When a Si dangling bond (backed by three O) with added H near the interface of SiO2 on Si(001) (model 2) (2.6 Å into the a-SiO2 from interface 1) is calculated with DFT (r2SCAN) (remark: one site in one model; a lower structure may be missing; the same calculation in HSE06 missed its lab check), the binding energy (positive if bound) relative to interstitial H 5.3 Å into the amorphous SiO2 (Fermi level at the VBM of Si) is 3.13 eV, the binding energy (positive if bound) relative to interstitial H 5.3 Å into the amorphous SiO2 (Fermi level at mid-gap of Si) is 3.51 eV and the binding energy (positive if bound) relative to interstitial H 5.3 Å into the amorphous SiO2 (Fermi level at the CBM of Si) is 3.50 eV.